Computed values

When a neutral silicon monovacancy (next to 3 C) in Si$_{2}$CGe (P3m1) (32-atom supercell) is calculated with GGA-PBE (remark: doubtful), the density of states within about 0.4 eV of the Fermi level is 0.146 states/eV per atom. When K$_{4}$SnSiO$_{6}$ (P2$_{1}$/m) is calculated with DFT-LDA, the mean electron effective mass is 0.45 m_e. We ran r2SCAN meta-GGA on a neutral K interstitial in K5Cl4I (C2/m) (30-atom cell) and found that its largest shift of a host atom is 0.635 Å. When Zr$_{4}$CN$_{3}$ (C2/m) is calculated with SevenNet-0 (machine-learned potential), the shear modulus (Hill average) is 111.9 GPa, the Young's modulus (Hill average) is 290.3 GPa, the Poisson's ratio (Hill average) is 0.297, the longitudinal speed of sound in a polycrystal is 7.468 km/s, the transverse speed of sound in a polycrystal is 4.014 km/s and the elastic Debye temperature is 574.6 K. We ran r2SCAN meta-GGA on the (001) facet of yttrium orthoniobate (YNbO$_{4}$) (P2/c) (film 7.9 angstroms in thickness) and found that its mean distance to the nearest neighbour is 1.937 Å, its distance between the film's outermost nuclei is 7.254 Å and its shortest distance between two atoms is 1.832 Å. We ran GGA-PBE on a neutral nitrogen monovacancy in boron nitride (BN) (I$\bar{4}$m2) (32-atom supercell at -2% equibiaxial strain parallel to (001), N-rich growth conditions) and found that its formation energy is 7.18 eV. When SnPt$_{2}$S$_{2}$Se$_{4}$ (C2) is calculated with r2SCAN meta-GGA, the hole mass (harmonic mean over directions) is 0.690 m_e. We ran r2SCAN meta-GGA on the alpha-sodium ferrite(11$\bar{2}$0) surface (R$\bar{3}$m) (film 4.6 angstroms in thickness) (remark: not the ground state) and found that its electron affinity is 3.52 eV. We ran GGA-PBE on a thin (001)-oriented layer of WMo$_{2}$ (parent-cubic {110} orientation, thickness of about 13 Å, with replacement of the outermost molybdenum by ruthenium) and found that its density of states within about 0.2 eV of the Fermi level is 1.163 states/eV per atom. When SnGe$_{2}$Te$_{2}$Se (P1) is calculated with SevenNet-l3i5 (machine-learned potential), the formation energy is -0.20 eV/atom. We ran GGA-PBEsol on the (111) facet of nickel disilicide (NiSi$_{2}$) (Fm$\bar{3}$m) (film 12.4 angstroms in thickness) and found that its work function is 4.59 eV. In experiments on NiSi2 (Fm-3m), the work function is 5.03 eV. When the Fe$_{2}$Ni(110) surface (I4/mmm) (film 3.5 angstroms in thickness) is calculated with GGA-PBEsol, the mean distance to the nearest neighbour is 2.382 Å, the distance between the film's outermost nuclei is 1.660 Å and the shortest distance between two atoms is 2.356 Å. We ran GGA-PBEsol on Rb4PdPtC4 (C2/m) and found that its shear modulus (Hill average) is 16.32 GPa, its Young's modulus (Hill average) is 42.77 GPa, its highest zone-centre vibration of the computed cell is 1819 cm⁻¹, its energy of mixing from Rb2PdC2 and Rb2PtC2 in the P-3m1 structure is 0.248 meV/atom, its Poisson's ratio (Hill average) is 0.310 and its longitudinal speed of sound in a polycrystal is 3.649 km/s. We ran r2SCAN meta-GGA on the NaCuSe(100) surface (P4/nmm) (film 6.0 angstroms in thickness) and found that its electron affinity is 2.90 eV. We ran rVV10 on N substituting for O in alpha-SnO (P4/nmm) (12.5% N) and found that its density of states within about 0.4 eV of the Fermi level is 0.134 states/eV per atom. When the Hf$_{2}$NbN$_{3}$(001) surface (Cmcm) (film 8.9 angstroms in thickness) is calculated with DFT-LDA, the density of states within about 0.2 eV of the Fermi level is 0.375 states/eV per atom. When the Heusler TiAlRu$_{2}$(110) surface (Fm$\bar{3}$m) (film 4.3 angstroms in thickness) is calculated with r2SCAN meta-GGA, the work function is 4.63 eV. We ran GGA-PBE on NaAgTiWO$_{6}$ (R3) and found that its density is 6.419 g/cm³, its mean distance to the nearest neighbour is 1.974 Å, its lattice constant a is 5.478 Å, its lattice constant c is 13.69 Å, its mean distance from Na to its 6 nearest neighbours is 2.518 Å and its mean distance from Ag to its 6 nearest neighbours is 2.578 Å. We ran GGA-PBE on CoPdNi (P3m1) and found that its density of states within about 0.2 eV of the Fermi level is 1.274 states/eV per atom, its mean Fermi velocity is 2.916 10⁵ m/s, its spin polarisation near the Fermi level is -72.87 %, its shear modulus (Hill average) is 81.24 GPa, its Young's modulus (Hill average) is 212.5 GPa and its elastic constant C11 is 314.1 GPa. We ran GGA-PBEsol on a bismuth dopant on a tellurium site (site 2 of 2) in Pb$_{8}$SSe$_{3}$Te$_{4}$ (C2/m) (x_Bi = 25%) and found that its lattice constant a is 15.24 Å, its lattice constant b is 8.827 Å, its lattice constant c is 7.655 Å, its mean distance from the doped site to its 6 nearest neighbours is 3.186 Å and its change in volume per atom is -0.515 %. We ran GGA-PBEsol on a neutral hafnium monovacancy in HfZrCN (R3m) (28-site supercell, all Δμ = 0 relative to the elemental phases) and found that its formation energy is 6.07 eV. We ran GGA-PBEsol on Cd$_{12}$Se$_{9}$TeS$_{2}$ (Cm) and found that its energy of mixing from Cd4Se3Te and Cd4Se3S in the Cm structure is -2.975 meV/atom. When MoGeSi (I4mm) is calculated with GGA-PBE, the density of states within about 0.4 eV of the Fermi level is 0.191 states/eV per atom. When Ti$_{2}$WVO$_{8}$ (Cm) is calculated with PET-OMat-S (machine-learned potential) (remark: doubtful: the cell and its end members may not have kept one structure), the energy of mixing from Ti3VO8 and W3VO8 in the Cm structure is -39.78 meV/atom. We ran r2SCAN meta-GGA on Sn$_{3}$SiGe$_{2}$ (Imm2) and found that its density of states within about 0.4 eV of the Fermi level is 0.082 states/eV per atom. When a two-dimensional structure of Sn$_{2}$S$_{3}$Se (Cm) (2 layers thick) is calculated with PBE+D3(BJ) (remark: doubtful), the hole mass (harmonic mean over directions) is 0.456 m_e. We ran GGA-PBEsol on the hcp copper(0001) surface (P6$_{3}$/mmc) (film 8.2 angstroms in thickness) and found that its surface energy is 1.60 J/m2. Measurements on Cu (Fm-3m) find a mean surface energy of 1.7 J/m² (solid-vapor). We ran GGA-PBEsol on the tetragonal strontium acetylide(110) surface (film 5.8 angstroms in thickness) and found that its electron affinity is 2.78 eV. We ran r2SCAN meta-GGA on the B20 nickel monosilicide(001) surface (P2$_{1}$3) (film 6.8 angstroms in thickness) and found that its work function is 4.68 eV. In the lab, NiSi (Pnma) shows a work function of 4.7 eV. We ran GGA-PBEsol on a copper dopant on a silicon site in WGeSi (I4mm) (on 1 of 9 sublattice sites) and found that its substitution energy is 1.21 eV. We ran DFT-LDA on neutral interstitial silver in rock-salt silver monochloride (Fm$\bar{3}$m) (32-atom supercell, Ag-rich conditions) and found that its formation energy is 1.07 eV. When the Al$_{5}$P$_{4}$As(100) surface (Imm2) (film 7.8 angstroms in thickness) is calculated with vdW-DF-cx, the calculated smallest direct gap is 1.444 eV.